Simulation summary

rSCAN predicts that IrO4Ru in #65 (+3% uniaxial strain along [010]) has a D(E) averaged from about 0.2 eV below to about 0.2 eV above EF of 0.469 states/eV per atom, a strain energy of 11.95 meV per atom and a uniaxial normal stress (compression negative) of 12.23 GPa.
OFR2 gives ordered Mg0.5Zn1.5NiSi in #156 a D(E) averaged from about 0.2 eV below to about 0.2 eV above EF of 0.328 states/eV per atom.
r²SCAN predicts that L12 FePt3 in #221 (+1.6% uniaxial strain along [111]) (remark: not the ground state) has a D(E) averaged from about 0.2 eV below to about 0.2 eV above EF of 0.758 states/eV per atom, a ⟨vF⟩ of 4.145 10⁵ m/s, a degree of spin polarisation around EF of -26.10 %, a maximum local spin moment of 3.517 Bohr magnetons, a strain energy of 3.315 meV per atom and a uniaxial normal stress (compression negative) of 4.537 GPa. When unstrained FePt3 (Cu3Au type, Pm-3m) is measured, the ordered moment is 3.3 μB (for Fe, atomically ordered, neutron diffraction).
SOGGA predicts that RhCo7 in Fm-3m has a D(E) averaged from about 0.2 eV below to about 0.2 eV above EF of 1.249 states/eV per atom, a degree of spin polarisation around EF of -59.29 % and a maximum local spin moment of 1.793 Bohr magnetons.